{"compound": "In6PSb4As", "space_group": "C2", "method": "PET-MAD-S 1.6 (machine-learned potential)", "bulk modulus B0 [GPa]": 48}
{"compound": "Sc3Zr2TiCo6", "space_group": "Cmmm", "system": "+2.4% biaxial strain in the (001) plane", "method": "PBEsol", "remark": "without LO-TO splitting", "highest-frequency Γ mode without LO–TO splitting [cm-1]": 287}
{"compound": "LaSi5", "space_group": "Immm", "method": "PBEsol", "bulk modulus B0 [GPa]": 90}
{"compound": "WPtAg", "space_group": "P4/nmm", "system": "-1.2% biaxial strain in the (001) plane", "method": "TM", "average volume per atom [Å3/atom]": 15.6}